Formula; Symmetry; System; Functional; DOS within ~0.4 eV of E_F [states/eV per atom]
HfScV2Al4Sb4; C222; 1 + 1 superlattice; DFT-PBEsol; 0.526
Al4NiRhRu2; Pmm2; -; DFT-PBEsol; 0.320
Nb6AlGa; Pm-3; 1 + 1 superlattice; BLYP; 1.248
Sn2WZrSe4S4; C2/m; superlattice with 1/1 periodicity; DFT (LDA); 0.427